First-principles data

Within r2SCAN, Li4HgNiO4 (R-3m) is found to have a maximum local magnetic moment of 1.37 Bohr magnetons, a magnetization of 0.00 T and a min(E_non-FM) − E_FM of -11 meV per magnetic atom.